We ran r²SCAN ΔSCF on r²SCAN+rVV10 geometries on a surface Ru atom (bonded to 2 H and 9 Ru, and to Cl of the adsorbate; level with the adsorbate-free surface's top heavy atom; one of 3 alike) beside reacted Cl2 (split into 2 × Cl (on Ru)) on Ru(0001), with a full layer of H in fcc hollows (coverage 0.99 per nm²) (remark: other products may be lower) and found that its core-level Ru 3d5/2 binding energy (from the Fermi level, calibrated to one measured line) is 279.87 eV, its core-level Ru 3d5/2 binding-energy shift (relative to the substrate's own line) is -0.12 eV, its initial-state part of the Ru 3d5/2 shift (relative to the substrate's own line) is -0.07 eV and its final-state (screening) part of the Ru 3d5/2 shift (relative to the substrate's own line) is -0.05 eV.

When a surface Ru atom (bonded to 6 Al and 4 Ru, and to S of the adsorbate; 0.1 Å above the adsorbate-free surface's top heavy atom) beside reacted MeSH (split into CH3S (on Ru) and H (on Ru)) on pristine RuAl(110) (adsorbed at a surface density of 1.00 × 10¹⁴ per cm²) is calculated with RPBE ΔSCF on r²SCAN+rVV10 geometries (remark: its lab check passed, but had no case like this; its calibration, in a metal, may not carry over; other products may be lower), the core-level Ru 3d5/2 binding energy (from the Fermi level, calibrated to one measured line) is 279.01 eV.